* trigonal Y₃As₂Bi [P3̄m1, trigonal], Bi_As⁰ defect, 24-atom cell, chemical potentials of the pure elements: OFR2 (remark: doubtful: it includes the strain energy of another functional's geometry) formation energy 1.5 eV
* K3TiNb2O9 [P-3m1], neutral O interstitial, 30-atom cell, from the pure elements: HSE06 hybrid DFT (remark: doubtful: it includes the strain energy of another functional's geometry) formation energy -0.9 eV
* hexagonal TaVSi [P6̄2m, hexagonal], neutral antisite vanadium on the Ta sublattice, 27-atom cell, chemical potentials of the pure elements: mBEEF (remark: doubtful: it includes the strain energy of another functional's geometry) formation energy 0.4 eV
* tetragonal Li₂MnSnSe₄ [I4̄, tetragonal], V_Sn⁰ defect, 32-atom cell, chemical potentials of the pure elements: MACE-MPA-0 (machine-learned potential) formation energy 3.3 eV
* InGa5AlAs7 [R3m], neutral F interstitial, 42-atom cell, from the pure elements: DFT-LDA (remark: doubtful: it includes the strain energy of another functional's geometry) formation energy -3.0 eV
* rhombohedral Ti₂FeCoSb₂ [R3m, rhombohedral], Sb_Co⁰ defect, 24-atom cell, chemical potentials of the pure elements: GAM (remark: doubtful: it includes the strain energy of another functional's geometry) formation energy 2.5 eV
* rhombohedral Zr₂WMo₃ [R3̄m, rhombohedral], V_Zr⁰ defect, 24-atom cell, chemical potentials of the pure elements: HSE06 hybrid DFT (remark: doubtful: it includes the strain energy of another functional's geometry) formation energy 6.7 eV
* monoclinic Al₆NP₄As [Pm, monoclinic], V_P⁰ defect (site 1 of 4), 24-atom cell, chemical potentials of the pure elements: DFT (PBEsol) formation energy 3.0 eV
* hexagonal Ta₃VN₄ [P6̄m2, hexagonal], Oᵢ⁰ defect, 32-atom cell, chemical potentials of the pure elements: r2SCAN meta-GGA formation energy 4.9 eV
* Pt2B [Fddd], neutral H interstitial, 24-atom cell, B-rich: r2SCAN-L (remark: doubtful: it includes the strain energy of another functional's geometry) formation energy 0.6 eV
* monoclinic Ta₂MoAlN₂ [P2₁/m, monoclinic], V_N⁰ defect (next to 1 Mo and 5 Ta), 24-atom cell, chemical potentials of the pure elements: r2SCAN meta-GGA formation energy 2.6 eV
* hexagonal Zr₅Sn₃N [P6₃/mcm, hexagonal], Zrᵢ⁰ defect, 36-atom cell, chemical potentials of the pure elements: r2SCAN meta-GGA formation energy 5.2 eV